Crystal & Space group & System & Method & Result \\
\hline
ScNbCN & P-6m2 & 2 + 2 superlattice & optPBE-vdW & DOS within ~0.4 eV of E$_{F}$ 0.358 states/eV per atom \\
Mo2RhCo & P4/mmm & - & DFT-r2SCAN & DOS within ~0.4 eV of E$_{F}$ 0.717 states/eV per atom \\
PdRu & P$\bar{3}$m1 & superlattice with 4/4 periodicity & DFT-HSE06 & DOS within ~0.4 eV of E$_{F}$ 0.918 states/eV per atom \\
FeHf$_{2}$Ir & Fm$\bar{3}$m & - & SCAN+rVV10 & DOS within ~0.4 eV of E$_{F}$ 0.413 states/eV per atom; spin polarization around the Fermi energy 43.49 %; largest on-site spin moment 1.629 μ_B \\
HfNb2 & Cmcm & - & DFT-PBEsol & DOS within ~0.4 eV of E$_{F}$ 1.338 states/eV per atom \\
HfSiW & Pnma & - & SG4 & DOS within ~0.4 eV of E$_{F}$ 0.400 states/eV per atom \\
TiTe (titanium(II) telluride) & P$\bar{6}$m2 & - & r²SCAN-L & DOS within ~0.4 eV of E$_{F}$ 0.597 states/eV per atom \\
Pt$_{3}$Ta$_{2}$Zn$_{3}$ & Pmm2 & superlattice with 1/1 periodicity & r²SCAN+SOC & DOS within ~0.4 eV of E$_{F}$ 0.496 states/eV per atom \\